Computed values

Compound	Space group	Case	Functional	Result
Ag$_2$Mn$_9$O$_{19}$	C2/m, No. 12	-	PBE+U	max. atomic spin moment m$_s$ 3.820 μ_B
Tl$_2$SnF$_6$	P-3m1, No. 164	-	PBE	theoretical min. direct gap 4.316 eV
Ti$_3$MoSi$_3$Ge	Pm, No. 6	+2% biaxial strain in the (001) plane	PBEsol	largest Ti–ligand distance in the first coordination shell 2.975 angstrom; perpendicular strain ε$_⊥$ along the (001) normal -1.741 %
GdScAlN$_3$	Imm2, No. 44	-	LDA	ΔE$_f$ -1.72 eV per atom